Computed values

[LAK on r²SCAN geometries] am-InGaZnO4, Ga atom (bonded to 4 O; 2.48 Å from the defect) at interstitial H (charge -1; as a hydroxyl; nearest metals Zn at 2.4 Å, Ga at 2.5 Å, Ga at 2.5 Å, In at 2.7 Å and Zn at 3.2 Å) (remark: such values missed their lab check; a learned potential made the glass; metals trap two of the electrons, and in HSE06 such forms are almost never as stable as charge +1; includes a lasting rearrangement of the glass): ⁷¹Ga C_Q = 26.2 MHz
[r²SCAN+rVV10] amorphous SiO2 containing one OH for every six silicon atoms (simulated as Si36O75H6), one H2 molecule, at one cell's bottleneck, in a ring of 9 Si and 9 O atoms, centred 1.75 Å from the nearest atom of the undisturbed glass, closest contact H to H 2.06 Å, at the transition state (remark: the glass is a bond-switching model): harmonic wavenumber ν̃ of the highest-frequency guest mode in a rigid glass matrix = 4440 cm-1, 2nd largest harmonic wavenumber of the guest species with the host immobilized = 670 cm-1, 3rd highest harmonic frequency of the guest (host atoms fixed) = 560 cm-1, harmonic vibrational frequency of the guest's 4th highest mode with the glass atoms frozen = 490 cm-1, harmonic vibrational frequency of the guest's 5th highest mode with the glass atoms frozen = 390 cm-1
[transition-state theory on rev-vdW-DF2//r²SCAN+rVV10] amorphous SiO2 with 4.1×10¹⁴ OH/cm², reaction O-[C3H9Si]* + Hf(MeCp)2Me2 → O-Hf(MeCp)2Me* + [C3H9Si]Me (Hf(MeCp)2Me2 = dimethylbis(methylcyclopentadienyl)hafnium) at a full inhibitor layer of (dimethylamino)trimethylsilane (bound by SiMe3(NMe2) + H* → SiC3H9* + C2H7N; 2.8 per nm²), less one molecule per cell,, 10 Pa gas pressure, 1.45 nm² cell (remark: not checked against measurements; a higher saddle may lie on the way; from a constrained structure, not a true saddle; one patch of a glass that a learned potential made; the slab has a lower form; with estimated vibrations): log10 of the net rate per site in s⁻¹ at 150 °C, for this reaction in the absence of competing ones = -35.3, log10 of the net rate per site in s⁻¹ at 250 °C, for this reaction in the absence of competing ones = -29.0, log10 of the net rate per site in s⁻¹ at 350 °C, for this reaction in the absence of competing ones = -24.7
[harmonic transition-state theory on optB88-vdW//rev-vdW-DF2] decomposition of the HF adsorbate to F and H adatoms on silicon-terminated NiSi2(111) (remark: the same calculation in rev-vdW-DF2 missed its lab check on barriers): log10 of the forward rate constant in s⁻¹ at 200 °C = 7.5, log10 of the forward rate constant in s⁻¹ at 300 °C = 8.2, log10 of the forward rate constant in s⁻¹ at 400 °C = 8.7, 300 °C reverse rate constant per site at unit coverages, log10(k/s⁻¹) = -5.4, log10 of the reaction probability per gas-surface collision at 300 °C = -3.8
[HSE06 hybrid DFT] zincblende SiGe, Co dopant on a Si site, ordered alloy, lowest-energy configuration for each charge state (remark: not checked against measurements): ε(-1/-2) − E_VBM at ΔV/V = -1.5% (hydrostatic) = 0.607 eV, ε(-1/-2) − E_VBM at ΔV/V = +1.5% (hydrostatic) = 0.583 eV, E_v-referenced -1/-2 charge-state transition energy at -2% biaxial strain in the (001) plane, most favourable orientation = 0.619 eV, E_v-referenced -1/-2 charge-state transition energy at +2% biaxial strain in the (001) plane, most favourable orientation = 0.533 eV, CTL (-1/-2) from the valence band edge at -1% strain, [110] uniaxial loading, most favourable orientation = 0.596 eV, CTL (-1/-2) from the valence band edge at +1% strain, [110] uniaxial loading, most favourable orientation = 0.581 eV
[DFT (PBEsol)] La replacing Al in the TiN(001) / a-Al2O3 / TiN(001) stack with 5.2 O atoms per nm² in excess, 3.6 Å from the electrode's outer plane at interface 1, in the amorphous Al2O3, at a site bonded to 1 N + 5 O, 8.6×10¹³ per cm² (remark: one site in one model; the defect moves or rebonds away from this site; includes a wider rearrangement of the stack; not checked against measurements): formation energy at the electrode's Fermi level (against double hcp La and fcc Al) = -2.14 eV
[RPBE//rev-vdW-DF2] the reaction cyclo[CH2CH2CH2CH2CH]* → cyclo[CH2CH2CH2CHCH]* + H* on Ru(10-11) (remark: not checked against measurements): reaction energy for separately adsorbed reactants and products = -0.60 eV
[PBE0-D3(BJ)//ωB97X-D3(BJ)] the gas-phase dissociative ionization e⁻ + AlMe(OSiMe3) → AlMe⁺ + OSiMe3 + 2 e⁻ (remark: not checked against measurements): thermodynamic threshold energy at 0 K = 11.84 eV
[ωB97M-V//ωB97X-D3(BJ)] OH⁻ formation from gaseous B(OH)2 by electron-induced ion-pair dissociation, leaving B(OH)⁺ (remark: not checked against measurements): thermodynamic threshold energy at 0 K = 12.09 eV
[HSE06 on r²SCAN geometries] amorphous In-Ga-Zn oxide (In:Ga:Zn = 1:3:2), Ga atom (neighbours O at 1.82, 1.83 and 1.84 Å; nearest metal Ga at 2.67 Å; 1.9 Å from the defect) with the most spin in its sphere at an O vacancy (charge +1; the missing O was bonded to 2 Ga and 1 Zn; nearest metals Ga at 1.9 Å, Ga at 1.9 Å, Zn at 2.8 Å, Ga at 3.2 Å and Ga at 3.3 Å) (remark: a learned potential made the glass; this form is never the stable one in HSE06): s-channel spin population in the atom's projector augmented-wave sphere = 0.057 electrons, p component of the local spin magnetization in the PAW sphere = 0.099 electrons, local d spin magnetization in the PAW sphere = 0.016 electrons
[rev-vdW-DF2] Ti(CH3)2Cl2* → Ti(CH3)Cl2* + CH3* reaction on aluminum-terminated γ-TiAl(110) (remark: this method missed its lab check): activation energy (E_a) relative to the adsorbed reactant state = 0.73 eV
[r²SCAN-D4//ωB97X-D3(BJ)] dissociative attachment process e + ZrF2Cl → Cl⁻ + ZrF2 in the gas phase (remark: not checked against measurements; a ground state's spin is unsure): thermodynamic threshold energy at 0 K = 1.81 eV
[PBE0-D3(BJ)] gas-phase reaction GaCl2(StBu) → GaCl2(SH) + Me2C=CH2 (remark: not checked against measurements): one-step enthalpic barrier at 298 K = 191.1 kJ mol⁻¹, Δ‡S (one step, 298 K, 1 bar) = 28 J/(mol K)
[ωB97M-V//r²SCAN+rVV10] XeF2 adsorbed on the hydroxylated bixbyite Y2O3 (111) surface (3.1 bridging OH nm⁻²), coverage 0.52 per nm², reacted: split into Xe (on Y) and 2 × F (on Y), 2 Xe-F bonds opened (remark: not checked against measurements; other products may be lower): reaction energy for chemisorption from the gas, with reaction at the surface (negative = exothermic) = -4.18 eV
[HSE06 on r²SCAN geometries] amorphous In-Ga-Zn-O (In:Ga:Zn = 3:2:1), In atom (neighbours O at 2.05, 2.08, 2.14, 2.22, 2.28 and 2.34 Å; nearest metal Zn at 3.06 Å; 8.39 Å from the defect) at interstitial H (charge 0; as H on metal; nearest metals Ga at 1.8 Å, In at 2.0 Å, Zn at 2.4 Å, In at 2.5 Å and Ga at 2.8 Å) (remark: a learned potential made the glass; the structure isn't a minimum in HSE06; this method's Ga and In couplings were 30 to 70% too small in two measured radicals; the isotropic part lacks core polarization; this form is never the stable one in HSE06): ¹¹⁵In isotropic hyperfine coupling constant = -99.0 MHz, smallest-magnitude eigenvalue of the In-115 hyperfine matrix = -97.0 MHz, principal value of A(¹¹⁵In) with the second-largest magnitude = -98.0 MHz, largest-magnitude eigenvalue of the In-115 hyperfine matrix = -100 MHz
[r2SCAN meta-GGA] interstitial O in amorphous In-Zn oxide (In:Zn = 1:1), charge -2, as an oxide ion, with O bonded to Zn at 1.89 Å, Zn at 1.93 Å, In at 2.03 Å (remark: a learned potential made the glass; in a larger cell the conduction band may take its electrons): wavenumber of the highest harmonic normal mode of the defect in a frozen host = 653 cm-1, Bader charge on that O atom = -1.30 e